When MgSc2ZrN4 (I-42m) is calculated with r2SCAN meta-GGA, the computed Eg^dir is 2.792 eV.

We ran DFT (PBEsol) on Cd4SSe3 (Pmmm) and found that its formation enthalpy is -0.49 eV/atom.

When GaAl3As3Sb (P3m1) ((0001) biaxial strain, ε = -2.4%) is calculated with r2SCAN meta-GGA, the lowest zone-center optical phonon frequency (negative if imaginary) is 46.50 cm-1.

When Pb5SnTe6 (C2/m) ((100) biaxial strain, ε = +1.5%) is calculated with N12, the energy difference ΔE with respect to the unstrained lattice is 2.586 meV atom⁻¹ and the average in-plane normal stress (+ tensile, − compressive) is 0.855 GPa.

When PtPd3 (R-3m) is calculated with PET-OMat-S (machine-learned potential), the volume per atom is 15.3 Å3/atom.

When SrSn3Se4 (Pm-3m) is calculated with PBE0 (remark: doubtful: the run may have ended in a false, metastable or unconverged electronic or spin state), the computed band gap Eg is 0.61 eV.

When SnGe9Si2 (P3m1) is calculated with DFT-LDA, the computed band gap Eg is 0.00 eV.

When RbPdH3 (P6_3/mmc) is calculated with HSE06 hybrid DFT, the average DOS within approximately ±0.2 eV of the Fermi level is 0.088 states/eV per atom.

When BaLaZr2O5 (P4/mmm) (in the BaLaTi2O5 lattice) is calculated with WC, the average DOS within approximately ±0.2 eV of the Fermi level is 0.202 states/eV per atom.

When Zn2GaAl (C2/m) (at p = 4 GPa) is calculated with r2SCAN meta-GGA, the lowest zone-center optical phonon frequency (negative if imaginary) is 78.81 cm-1.

When CdZnSeTe (R3m) ((10-10) biaxial strain, ε∥ = +1.6%, ε⊥ = 0) is calculated with GLLB-SC, the computed band gap Eg is 1.18 eV.

When AgCu2Al (I4/mmm) is calculated with MACE-MPA-0 (machine-learned potential) (remark: without LO-TO splitting), the top zone-centre optical mode is 249 cm-1.

We ran r2SCAN meta-GGA on Zr2MgIn (Pmmm) and found that its volume per atom is 22.0 Å3/atom.

When In3Al2P4Sb (Imm2) (in the In3Al2P4As lattice) is calculated with r2SCAN meta-GGA, the average distance from each atom to its closest neighbor is 2.452 Å and the mean bond length between the Sb site and its 4 nearest neighbours is 2.645 Å.

When Sn2Ge3 (R3m) is calculated with optB88-vdW (remark: doubtful: it includes the strain energy of another functional's geometry), the formation enthalpy is 0.05 eV/atom.

We ran r2SCAN meta-GGA on Mg2SeTe (P4/mmm) (+1.12% shear strain between [100] and [001]) (remark: without LO-TO splitting) and found that its top zone-centre optical mode is 242 cm-1.